First-principles data

[DFT (r2SCAN)] HfCrFe (Imma): g(E_F) = 0.66 per eV per atom
[r2SCAN+rVV10] Cs3Y2HfS6 (C2/m): shortest Hf–S bond length = 2.60 Å, shortest Y–S bond length = 2.75 Å, shortest Cs–S bond length = 3.39 Å
[DFT (r2SCAN)] calcium phosphide CaP (P-62m): DOS effective mass m_d* of the conduction band = 0.86 m_e, effective density of states at the conduction band edge at 300 K = 2e+19 cm^-3, energy distance from the lowest conduction band to the next = 0.26 eV, hole effective mass m_p* = 0.54 m_e, m_h* (DOS) = 0.86 m_e, effective valence band density of states (300 K) = 2e+19 cm^-3
[DFT (r2SCAN)] Sc-Hf-Au compound Sc3HfAu4 (R-3m): B_0 = 118 GPa
[DFT (r2SCAN)] Sc-In-Sn compound Sc2InSn2 (P4/mbm): plasma frequency = 3.35 eV, root mean square (RMS) electron velocity on the Fermi surface = 4.07 ×10⁵ m/s, interconnect figure of merit ρλ = 18.7 ×10⁻¹⁶ Ω m², lowest free-carrier plasma energy = 2.85 eV, maximum plasma frequency = 3.58 eV, ρ × λ (best axis) = 17.0 ×10⁻¹⁶ Ω m²
[hybrid DFT (HSE06)] Sc5SbTe4 (Immm): calculated band-gap energy = 0.00 eV
[r2SCAN+rVV10] K3ErCl6 (P21/c): single-crystal elastic constant C11 = 37.5 GPa, single-crystal elastic constant C12 = 16.1 GPa, single-crystal elastic constant C13 = 12.7 GPa, single-crystal elastic constant C22 = 32.4 GPa, single-crystal elastic constant C23 = 14.1 GPa, single-crystal elastic constant C33 = 28.2 GPa
[DFT (r2SCAN)] Y-Sc-Pd-In compound YSc2Pd4In (R-3m): volume per atom = 18.6 Å³ per atom
[hybrid DFT (HSE06)] thallium strontium iron oxide TlSr2FeO5 (Cmc21): calculated band-gap energy = 2.70 eV
[r2SCAN+rVV10] C6H14Cl2FeNO5 (P-1): DOS effective mass m_d* of the conduction band = 25 m_e, effective density of states at the conduction band edge at 300 K = 3.2e+21 cm^-3, separation between the lowest conduction band and the next one of the same spin = 0.06 eV, m_h* (DOS) = 14 m_e, effective valence band density of states (300 K) = 1.4e+21 cm^-3, valence-band separation E_v1 − E_v2 within the VBM spin channel = 0.33 eV
[r2SCAN+rVV10] mercury cadmium sulfide HgCdS2 (Pna21): mean atoms-in-molecules (AIM) basin volume for Hg = 25.1 Å3, mean atoms-in-molecules (AIM) basin volume for Cd = 20.5 Å3, mean atoms-in-molecules (AIM) basin volume for S = 27.8 Å3
[DFT (r2SCAN)] MgAgZn4 (F-43m): volume per atom = 15.4 Å³ per atom
[r2SCAN+U+rVV10] Fr2VCl5 (P4/mmm): net magnetic moment μ = 0.00 μB/atom
[DFT (r2SCAN)] potassium praseodymium iridium oxide K2Pr2IrO7 (R-3c): mean atoms-in-molecules (AIM) basin volume for K = 17.8 Å3, mean atoms-in-molecules (AIM) basin volume for Pr = 17.4 Å3, mean atoms-in-molecules (AIM) basin volume for Ir = 10.3 Å3, mean atoms-in-molecules (AIM) basin volume for O = 14.1 Å3
[DFT (r2SCAN)] Y-Pt-Ag-Ga compound Y2PtAgGa4 (Amm2): shear modulus = 61.1 GPa, Young's modulus = 154 GPa, negative ratio of transverse to axial strain = 0.26, mass per unit volume = 8.45 g/cm³, bulk modulus under hydrostatic loading = 104 GPa, universal anisotropy index A^U = 0.33
[r2SCAN+rVV10] silver palladium gold fluoride AgPd2AuF8 (P-1): m_h* (DOS) = 5.4 m_e, effective valence band density of states (300 K) = 3.1e+20 cm^-3, valence-band separation E_v1 − E_v2 within the VBM spin channel = 0.00 eV